Simulation summary

Compound & Symmetry & Method & Superconducting temperature by anisotropic Eliashberg theory in r2SCAN [K] & measured \\
\hline
Mo$_{3}$Re & Fm$\bar{3}$m, No. 225 & anisotropic Eliashberg theory in r2SCAN & 13.6 & Mo3Re (phase not stated): superconducting temperature = 10 K \\